First-principles data

## monoclinic ZrO2 [P21/c], Nb on Zr's site next to Sc on Zr's site, charge +1, spin 1/2, about C1 symmetry, nucleus: O with 3 Zr at 2.06 to 2.23 Å, 2.61 Å from the atom with the most spin
PBEsol on HSE06 geometries results
remark: a lower, rearranged state exists
isotropic part of the ¹⁷O hyperfine tensor: -10.2 MHz
A_dip(¹⁷O) (A∥ = A_iso + 2A_dip): -17.3 MHz
oxygen-17 quadrupole coupling constant (QCC): -2.03 MHz
Voronoi spin population of the atom: 0.112 electrons

## ordered Hf₀.₅Zr₀.₅O₂ [Pc, No. 7], W_Hf–Oᵢ, polar orthorhombic phase, Hf and Zr in alternate (001) planes, charge +1, spin 1/2, about C1 symmetry, nucleus: O with 1 W at 1.91 Å, 1 O at 1.97 Å, 1 Hf at 2.18 Å and 1 Zr at 2.46 Å, part of the defect, 1.97 Å from the atom with the most spin
DD-PBE0 on HSE06 geometries results
remark: this charge is never the stable one
isotropic part of the ¹⁷O hyperfine tensor: -65.8 MHz
A_dip(¹⁷O) (A∥ = A_iso + 2A_dip): -59.9 MHz
Voronoi spin population of the atom: 0.359 electrons

## sapphire (aluminum(III) oxide), Ca_Al, charge +1, spin 1, about C1 symmetry, nucleus: O with 3 Al at 1.86 to 1.95 Å, 1 O at 2.14 Å and 1 Ca at 2.16 Å, 2.14 Å from the atom with the most spin
hybrid DFT (HSE06) results
isotropic part of the ¹⁷O hyperfine tensor: -32.8 MHz
A_dip(¹⁷O) (A∥ = A_iso + 2A_dip): -36.2 MHz
oxygen-17 quadrupole coupling constant (QCC): -6.76 MHz
asymmetry of the EFG tensor: 0.25
Voronoi spin population of the atom: 0.433 electrons
atomic s spin population ρs (PAW sphere): 0.011 electrons

## monoclinic HfO2 [P21/c], Lu on Hf's site next to Nb on Hf's site, charge +1, spin 1/2, about C1 symmetry, nucleus: O with 3 Hf at 2.06 to 2.16 Å, 2.65 Å from the atom with the most spin
hybrid DFT (HSE06) results
isotropic part of the ¹⁷O hyperfine tensor: -12.0 MHz
A_dip(¹⁷O) (A∥ = A_iso + 2A_dip): -12.3 MHz
Voronoi spin population of the atom: 0.071 electrons
atomic s spin population ρs (PAW sphere): 0.002 electrons
p-projected spin magnetization within the atom's PAW sphere: 0.064 electrons

## α-quartz germanium(IV) oxide, Va_Ge–Va_O, charge +1, spin 1/2, about C1 symmetry, nucleus: O with 1 O at 1.45 Å and 1 Ge at 1.81 Å, part of the defect, 2.82 Å from the atom with the most spin
PBEsol on HSE06 geometries results
isotropic part of the ¹⁷O hyperfine tensor: -15.8 MHz
A_dip(¹⁷O) (A∥ = A_iso + 2A_dip): -16.6 MHz
oxygen-17 quadrupole coupling constant (QCC): -16.4 MHz
Voronoi spin population of the atom: 0.098 electrons

## β-Ga2O3 [C2/m], Ag on Ga's site, charge 0, spin 1, on the Ga site with 6 O at a mean 2.00 Å, about Cs symmetry, nucleus: O with 2 Ga at 1.81 to 1.82 Å and 1 Ag at 2.08 Å, 2.08 Å from the atom with the most spin
DD-PBE0 on HSE06 geometries results
isotropic part of the ¹⁷O hyperfine tensor: -46.8 MHz
A_dip(¹⁷O) (A∥ = A_iso + 2A_dip): -11.8 MHz
oxygen-17 quadrupole coupling constant (QCC): 7.53 MHz
Voronoi spin population of the atom: 0.136 electrons

## alpha-quartz silicon(IV) oxide [P3₂21, No. 154], Te_O, charge +1, spin 1/2, about C1 symmetry, nucleus: O with 2 Si at 1.59 to 1.63 Å, 3.19 Å from the atom with the most spin
DD-PBE0 on HSE06 geometries results
isotropic part of the ¹⁷O hyperfine tensor: -1.49 MHz
A_dip(¹⁷O) (A∥ = A_iso + 2A_dip): -2.36 MHz
oxygen-17 quadrupole coupling constant (QCC): -5.33 MHz
Voronoi spin population of the atom: 0.015 electrons

## rutile tin(IV) oxide [P4₂/mnm, No. 136], C_O, charge +3, spin 1/2, about C1 symmetry, nucleus: O with 3 Sn at 2.03 to 2.12 Å, 2.75 Å from the atom with the most spin
PBEsol on HSE06 geometries results
remark: this charge is never the stable one; a lower, rearranged state exists
isotropic part of the ¹⁷O hyperfine tensor: -20.0 MHz
A_dip(¹⁷O) (A∥ = A_iso + 2A_dip): -9.94 MHz
oxygen-17 quadrupole coupling constant (QCC): 6.29 MHz
Voronoi spin population of the atom: 0.062 electrons

## cubic yttrium sesquioxide, Al_Y–Va_O, charge +1, spin 1/2, on the Y site with 6 O at a mean 2.28 Å, about C1 symmetry, nucleus: O with 4 Y at 2.20 to 2.36 Å, 6.09 Å from the atom with the most spin
PBEsol on HSE06 geometries results
isotropic part of the ¹⁷O hyperfine tensor: -11.8 MHz
A_dip(¹⁷O) (A∥ = A_iso + 2A_dip): -1.42 MHz
oxygen-17 quadrupole coupling constant (QCC): -0.74 MHz
Voronoi spin population of the atom: 0.012 electrons

## MgO (magnesium monoxide) [Fm3̄m, No. 225], Pt_Mg, charge -1, spin 1/2, about D4h symmetry, nucleus: O with 5 Mg at 1.89 to 2.08 Å, 2.45 Å from the atom with the most spin, mean of 2 alike
DD-PBE0 on HSE06 geometries results
isotropic part of the ¹⁷O hyperfine tensor: 16.9 MHz
A_dip(¹⁷O) (A∥ = A_iso + 2A_dip): 1.40 MHz
oxygen-17 quadrupole coupling constant (QCC): 0.98 MHz
Voronoi spin population of the atom: -0.017 electrons

## HfSiO₄ (hafnium(IV) silicate) [I4₁/amd, No. 141], P_Si–Y_Hf, charge -1, spin 1/2, about C1 symmetry, nucleus: O with 1 P at 1.68 Å and 2 Hf at 2.08 to 2.19 Å, 1.68 Å from the atom with the most spin
hybrid DFT (HSE06) results
remark: this charge is never the stable one
isotropic part of the ¹⁷O hyperfine tensor: -142 MHz
A_dip(¹⁷O) (A∥ = A_iso + 2A_dip): -27.0 MHz
oxygen-17 quadrupole coupling constant (QCC): -4.03 MHz
asymmetry of the EFG tensor: 0.40
Voronoi spin population of the atom: 0.168 electrons
atomic s spin population ρs (PAW sphere): 0.016 electrons

## anatase TiO2 [I41/amd], Mg on Ti's site next to interstitial H, charge 0, spin 1/2, about Cs symmetry, nucleus: O with 3 Ti at 1.93 to 1.99 Å, 2.71 Å from the atom with the most spin, mean of 2 alike
r2SCAN on HSE06 geometries results
remark: this charge is never the stable one; in a test radical the isotropic part was over 25% off the all-electron value
isotropic part of the ¹⁷O hyperfine tensor: -11.5 MHz
A_dip(¹⁷O) (A∥ = A_iso + 2A_dip): -7.90 MHz